| Compound | Symmetry | Case | Theory | Remark | Result |
|---|---|---|---|---|---|
| In6P2As3Sb | P-4m2, #115 | Te_Sb defect, site fraction 1/4 | PET-OMat-S (machine-learned potential) | - | substitution energy -0.53 eV |
| orthorhombic beryllium silicon nitride | - | (010) surface plane, 14.4 Å thick layer | HSE06 | - | surface energy 2.60 J/m2 |
| AuAg4 | I4/mmm, #139 | (001) surface plane, 10.3 Å thick layer | r2SCAN | - | density of states within about 0.2 eV of the Fermi level 0.243 states/eV per atom |
| Ba2Sr2Zn | - | (001) film, ≈13-Å-thick layer with the outermost Sr substituted by Ca, indices in the ordered crystal's lattice basis | HSE12s | - | density of states within about 0.2 eV of the Fermi level 1.187 states/eV per atom |
| Hf2MoGa5 | I4/mmm, #139 | neutral Ga_Hf defect, 32-atom supercell, elemental reference states | PET-OMat-S (machine-learned potential) | - | formation energy 1.68 eV |
| Ag2Cu2TeO6 | C2/m, #12 | (010) surface plane, 13.2 Å thick layer | r2SCAN | not the ground state | surface energy 0.99 J/m2 |
| Ca8Bi5S | I-4 | neutral Ca vacancy (9-fold site), 28-atom cell | TM | - | density of states within about 0.4 eV of the Fermi level 0.116 states/eV per atom |
| MnRhCoGe | F-43m | - | MS1 | doubtful: it includes the strain energy of another functional's geometry | formation energy -0.54 eV/atom |
| KHgC2N2I | Cmcm | Sr substituting for K, 1 in 6 | r2SCAN | - | lattice constant a 4.288 Å; lattice constant b 15.87 Å; lattice constant c 10.20 Å; mean distance from the doped site to its 4 nearest neighbours 2.646 Å; change in volume per atom -0.584 % |
| LaTi2Ir2 | I4/mmm, #139 | neutral Va_Ir defect, 25-atom simulation cell | HSE06 | - | density of states within about 0.4 eV of the Fermi level 0.771 states/eV per atom |
| Hf2V3Pt | R-3m, #166 | neutral Va_Pt defect, 24-atom supercell, elemental reference states | LDA | doubtful: it includes the strain energy of another functional's geometry | formation energy 5.84 eV |
| SrZn3Ga | I4mm | neutral Ga vacancy, 25-atom cell | r2SCAN | - | density of states within about 0.4 eV of the Fermi level 0.420 states/eV per atom |
| La2AgCu | Pmn2_1, #31 | (100) surface plane, 7.0 Å thick layer | r2SCAN | - | work function 3.06 eV |
| Rb2TcCl2I4 | C2/m, #12 | (110) surface plane, 12.2 Å thick layer | PBEsol | - | density of states within about 0.2 eV of the Fermi level 1.239 states/eV per atom |
| MgPt2Si2 | C2/m, #12 | neutral C_i defect, 30-atom supercell, elemental reference states | OFR2 | doubtful: it includes the strain energy of another functional's geometry | formation energy 2.49 eV |
| zinc germanium arsenide | P-4m2, #115 | Bi_Ge defect, site fraction 1/8 | LDA | - | density of states within about 0.4 eV of the Fermi level 0.139 states/eV per atom |
| Sr2ZnSb2 | Cmc2_1, #36 | (100) surface plane, 9.2 Å thick layer | LDA | doubtful: it includes the strain energy of another functional's geometry | surface energy 0.79 J/m2 |
| 1T-tantalum disulfide | - | Ga_Ta defect, site fraction 1/9 | r2SCAN+D3(BJ) | - | density of states within about 0.4 eV of the Fermi level 0.406 states/eV per atom |
| Hf3Nb3TiC7 | Cm, #8 | neutral Nb_Hf defect (site 3 of 3), 42-atom simulation cell | r2SCAN+SOC | - | density of states within about 0.4 eV of the Fermi level 0.256 states/eV per atom |
| MnCuGa | P-62m, #189 | (10-10) surface plane, 20.1 Å thick layer | PBEsol | - | density of states within about 0.2 eV of the Fermi level 0.586 states/eV per atom; spin polarisation near the Fermi level -41.75 %; largest spin moment on one atom 3.464 μB |
| CsLaTe2 | R3m, #160 | Bi_Te defect (site 1 of 2), site fraction 1/14 | r2SCAN | - | lattice constant a 4.774 Å; lattice constant c 26.98 Å; mean distance from the doped site to its 3 nearest neighbours 3.322 Å; change in volume per atom 0.680 % |
| Cs3MnCl5 | I4/mcm, #140 | - | r2SCAN+rVV10 | - | largest spin moment on one atom 4.384 μB |
| ZrNi2Si2 | P4/nmm, #129 | Hf_Zr defect, site fraction 1/8 | r2SCAN | - | lattice constant a 3.805 Å; lattice constant c 9.301 Å; mean distance from the doped site to its 16 nearest neighbours 2.951 Å; change in volume per atom -0.235 % |
| Fe2Pt2PdNi3 | P4mm | - | r2SCAN | - | lattice constant a 3.777 Å; lattice constant c 7.198 Å |